Simulation summary

With r2SCAN+rVV10, we obtain for Cs2K4Zn2O5 (cesium potassium zinc oxide) in P42/mnm, #136 (no spin) a shear modulus of 7.1 GPa and a Young's modulus of 20.3 GPa.